Computed values

harmonic transition-state theory on optB88-vdW//rev-vdW-DF2 run on the reaction CH3C(C)(CH3)NH2* → CH3C(C)CH3* + NH2* on Mo(110) (remark: the same calculation in rev-vdW-DF2 missed its lab check on barriers) finished: log10 of the rate constant of the forward reaction in s⁻¹ at 200 °C = 7.5, log10 of the rate constant of the forward reaction in s⁻¹ at 300 °C = 8.5, log10 of the rate constant of the forward reaction in s⁻¹ at 400 °C = 9.3, log10(k_rev/s⁻¹) at 300 °C, per site at unit coverages = 0.8